DFT results

Task: estimate the r2SCAN molecular dynamics result for one impact of a neutral 25 eV Ar atom on hydroxylated monoclinic HfO2(-111), with 2.3 terminal OH and 2.3 bridging OH per nm², after adding 3.1 HF per nm² (incident along the normal, on a line that passes 0.31 Å from Hf 2.1 Å below the top and 1.68 Å from O 1.6 Å below the top, slab at 0 K, depths below the host's highest atom, negative above it) (remark: one trajectory, not a mean).
Answer: kinetic energy of the slab (at 39.6 fs) 10.65 eV, kinetic energy of the slab (at 48.6 fs) 8.55 eV, kinetic energy of the slab (at 57.6 fs) 6.48 eV, kinetic energy of the slab (at 66.6 fs) 4.95 eV, kinetic energy of the slab (at 75.6 fs) 4.96 eV and kinetic energy of the slab (at 84.6 fs) 5.29 eV

Q: What does rev-vdW-DF2 give for the band of the O-H stretch of OH bonded to Si (one mode per cell) at the reacting site after the step Mg-O-H* + HfCl4 → Mg-O-HfCl3* + HCl (earlier: MgCp2 binds at O-H and loses Cp as CpH, then H2O replaces the grafted group's Cp with OH, releasing CpH) on α-cristobalite SiO2(101) with 4.9 single silanols per nm² (1.6 nm² cell) (remark: the product may have lower forms)?
A: The mean length of the stretching bonds is 0.971 Å.